| compound | system | method | remark | result |
|---|---|---|---|---|
| uncharged aqueous species [Pd(C₂O₄)(H₂O)₂] | square planar, singlet, ligand bound by 2 carboxyl O; ligand, in any protonation state: oxalate | B3LYP-D4/C-PCM with no outer waters | - | O–H bond length of the H with the most positive partial charge 0.974 Å; zero-point energy 202.8 kJ/mol; CN(Pd) 4 |
| bare (0001)-oriented ruthenium surface | Ru atom (in C5H5Ru; bonded to 5 C, and to 3 Ru of the surface) of the adsorbed product of the step RuCp2 → Ru(C5H5)* + C5H5*, adsorbate coverage of 0.99 per nm² | r2SCAN+rVV10 | the product may have lower forms | distance from Ru to its nearest bonded C neighbour 2.27 Å; largest bond length d(Ru–C) 2.29 Å; shortest bond length Ru-Ru (to the surface) 2.42 Å; longest bond length Ru-Ru (to the surface) 2.47 Å; Δz above the uppermost heavy atom of the adsorbate-free surface 1.8 Å |